| Formula | Space group | Case | Functional | Volume [Å³/atom] |
|---|---|---|---|---|
| CdZnCu2Pt4Sc8 | P2/m | under biaxial strain of -2.4% in the (001) plane | GGA-PBEsol | 17.2 |
| In2Ni3Co | Cm | - | GGA-PBEsol | 13.5 |